Simulation summary

[LAK ΔSCF on r2SCAN geometries] amorphous InGaZnO4 of low density (5.53 g/cm³), In atom (with a share of the trapped electrons; neighbours O at 2.16, 2.18, 2.18 and 2.34 Å; nearest metal Zn at 2.57 Å; 2.91 Å from the defect) at interstitial H (charge -1; as a hydroxyl; nearest metals Ga at 2.4 Å, Zn at 2.5 Å, Ga at 2.7 Å, In at 2.9 Å and Zn at 3.0 Å) (remark: not checked against measurements; a learned potential made the glass; metals trap two of the electrons, and in HSE06 such forms are almost never as stable as charge +1; includes a lasting rearrangement of the glass; without the cell's charged background, about 0.2 eV higher per unit of positive charge): ΔBE(In 3d) relative to the In mean in the defect-free film = -0.75 eV
[rev-vdW-DF2//r2SCAN+rVV10] amorphous SiO2 with 4.1 OH per 100 Å² of surface, reaction [C2H3O2]* + Mo(NtBu)2(NMe2)2 → NMe2* + [C2H3O2]Mo(NtBu)2(NMe2) (Mo(NtBu)2(NMe2)2 = bis(tert-butylimido)bis(dimethylamido)molybdenum) at a full inhibitor layer of acetic acid (bound by AcOH + OH* → C2H3O2* + H2O; 3.4 per nm²), simulation cell cross-section 1.45 nm² (remark: not checked against measurements; from a constrained structure, not a true saddle; one patch of a glass that a learned potential made; the slab has a lower form): ΔETS (vs. separated reactants) = 0.58 eV, energy barrier with respect to the adsorbed state = 1.35 eV
[optB88-vdW//rev-vdW-DF2] the reaction CH2CH* → CH2C* + H* on Mo(110) (remark: not checked against measurements): ΔE_rxn (species adsorbed separately) = -0.22 eV
[rev-vdW-DF2] Ru(C6H6)(chd) adsorbed on Ru(0001) precovered with 2.5 CN per nm², 1.59 nm² cell, chd: 1,3-cyclohexadiene (remark: this method missed its lab check on clean surfaces): adsorbate binding energy (negative = attractive) = -2.08 eV, change in adsorption energy relative to the clean surface (positive = weaker binding) = -0.32 eV
[DD-r2SCAN] diamond cubic silicon in Fd-3m, cubic, C-Ga pair (C_Si–Ga_Si), most stable configuration of each charge state: relaxation volume for q = -1, EF at the VBM = -21.6 Å³, relaxation volume for q = -1, EF at the CBM = -18.9 Å³, strain derivative of the defect formation energy, dE_f/dε, for biaxial tension in the (001) plane, q = -1, EF at the VBM = 169 meV/%, strain derivative of the defect formation energy for uniaxial stress along [110] (tensile strain positive), charge state -1, EF at the VBM, minimum over defect orientations = 75 meV/%, strain coefficient of the formation energy (tension positive) for uniaxial loading along [110] with free lateral relaxation, most positive over orientations, charge -1, Fermi level at EV = 84 meV/%
[transition-state theory on optB88-vdW//r2SCAN+rVV10] amorphous HfO2 with 6.7 OH per nm², reaction Hf(NMe2)4 → HfC8H24N4(H)* (in which the surface's O-H bond parts, with what it took from the surface in brackets; Hf(NMe2)4 = tetrakis(dimethylamido)hafnium) at a full inhibitor layer of (dimethylamino)trimethylsilane (bound by SiMe3(NMe2) + H* → SiC3H9* + C2H7N; 2.5 per nm²), 1.19 nm² cell, gas at 10 Pa (remark: not checked against measurements; one patch of a glass that a learned potential made; with estimated vibrations): Arrhenius activation energy Ea with the adsorbed state as initial state, T = 250 °C = 0.36 eV, log10 of the forward rate constant from the adsorbed state (s⁻¹) at 250 °C = 7.4, lg(rf / s⁻¹) per site, reverse reaction excluded, T = 250 °C = 1.0